Task: estimate the r2SCAN+rVV10 result for Tl3InS2 (space group C2/m).
Answer: shortest In–S bond length 2.67 Å and shortest Tl–S bond length 2.87 Å

Q: What does HSE06 give for diffusion of the Cl_O-V_O complex in alumina (corundum, charge state +1) (remark: At the highest saddle the closed shell isn't the lowest electronic state; this method missed its lab check)?
A: The (0 0 1) in-plane migration barrier is 5.05 eV.

Task: estimate the HSE06 result for the (100) surface of Ba2Cd(HPO4)2(H2PO4)2 (space group P21/c) (terminated by HO (out of HO2) over H, half a layer of O, half a layer of O, P, O (out of HO2) and H, from the bulk band edges).
Answer: ionization potential 8.65 eV

Q: What does r2SCAN give for a dilute Nb solute in B13C2 (space group R-3m) (remark: it replaces C; with a chemical potential of -0.69 eV for the replaced atom)?
A: The heat of solution ΔH_sol from the pure element is -2.16 eV.

Q: What does r2SCAN+rVV10 with HSE06 band edges give for Cl on S's site in Ba2TiS4 (space group Pnma) (site 4c at 0.02 0.25 0.91, in the growth that favours it most) (remark: further charges may be stable)?
A: The midgap formation energy is 0.57 eV.

Task: estimate the r2SCAN result for CoNb4S8 (space group P63/mmc).
Answer: shortest Co–S bond length 2.41 Å and shortest Nb–S bond length 2.44 Å

Task: estimate the r2SCAN with HSE06 band edges result for a missing oxygen atom in tricadmium silicate (space group P4/nmm) (Wyck. 2c, x/a = 0.25, y/b = 0.25, z/c = 0.89) (remark: further charges may be stable).
Answer: number of unpaired electrons in the +2 charge state 0.00, number of unpaired electrons in the +1 charge state 1 and number of unpaired electrons in the 0 charge state 0.00

Q: What does r2SCAN give for the (011) surface of post-perovskite magnesium metagermanate (terminated by O over O and O, from the bulk band edges)?
A: The ionization potential is 8.67 eV.